First-principles data

Formula; Symmetry; Case; Functional; Result
(1 1 0) grossular garnet Ca3Al2Si3O12 surface; -; -; DFT-r2SCAN; VBM depth below vacuum 5.92 eV
HfW4C5; P63/mmc; (10-11) surface; DFT-r2SCAN; surface energy γ 3.40 J m-2
(1 1 0) CaPd3Ti4O12 surface; Im-3; -; DFT-r2SCAN; surface energy γ 1.15 J m-2
Be12Sb4O21; P31m; -; DFT-r2SCAN; magnetization M 0.00 μB/atom
Ti4ON4; I4/m; -; DFT-r2SCAN; bulk modulus K 251 GPa
Ca2RuO5; P21/c; -; r2SCAN+rVV10; "site magnetic moment (max.) 0.99 μB; saturation magnetization 0.24 T; magnetic energy difference ΔE = E_other − EFM (lowest-energy other order) 5 meV per magnetic atom"
Sc4Se5; P-1; -; r2SCAN+rVV10; formation energy from the elements -1.97 eV atom⁻¹
LiSi2N3; Cmc21; -; AFQMC on cohesion (against r2SCAN); cohesive energy correction ΔE_coh from AFQMC 0.08 eV atom⁻¹